Bi2SO5 in P1 (at 5 GPa) was studied in vdW-DF-cx, where its hole mass (harmonic mean over directions) equals 1.133 m_e.
Within r2SCAN+rVV10, Y3NiAg2 in P4/mmm (remark: doubtful: it includes the strain energy of another functional's geometry) is found to have an energy of formation of -0.33 eV per atom.
Within DFT-PBEsol, SbNiCl<sub>6</sub> in R-3 (at a pressure of 3 GPa) is found to have a volume of 20.8 Å³ per atom.
Within PET-OMAD-S (machine-learned potential), Ta2W9Mo in P-3m1 (+1.6% biaxial strain in the (11-20) plane) is found to have an energy relative to the unstrained cell of 10.25 meV/atom and a mean in-plane stress, positive in tension of 6.272 GPa.
AgCd<sub>2</sub>InS<sub>4</sub> in Cm was studied in PBEsol+D3(BJ), where its energy of formation equals -0.61 eV per atom.
Within rVV10, C5Br8F4N2O in C2/c is found to have a volume of 19.4 Å³ per atom.
Within DFT-PBEsol, BaMg<sub>2</sub>LaFe in P4/mmm (-2% isotropic strain within the (001) plane) is found to have a density of states within about 0.2 eV of the Fermi level of 0.908 states/eV per atom, an energy relative to the unstrained cell of 4.892 meV/atom and a mean in-plane stress, positive in tension of -1.518 GPa.
Fe<sub>4</sub>MnPdPt<sub>4</sub>Ni<sub>2</sub> in P4mm was studied in DFT-PBEsol, where its volume equals 13.0 Å³ per atom.
Within PBEsol+SOC, MnPt2Al in Cmmm (+3% biaxial strain in the (010) plane) (remark: not the ground state) is found to have a density of states within about 0.2 eV of the Fermi level of 0.534 states/eV per atom, a largest spin moment on one atom of 3.687 μB and a largest orbital moment on one atom, in size of 0.037 μB.
PdNi<sub>2</sub>AuIn<sub>2</sub> in Cmmm was studied in DFT-r2SCAN, where its reflectance at 589 nm equals 55.66 %, its refractive index at 589 nm equals 2.180, its extinction coefficient at 589 nm equals 3.091, its refractive index at 193 nm equals 1.196 and its extinction coefficient at 193 nm equals 1.716.
Within vdW-DF-C09, ordered InOCl<sub>0.5</sub>Br<sub>0.5</sub> in Pmm2 is found to have a mean electron mass of 0.31 electron masses.
Within DFT-HSE06, Cd<sub>4</sub>Sb<sub>2</sub>Te in I4/mmm is found to have a density of states within about 0.2 eV of the Fermi level of 0.430 states/eV per atom.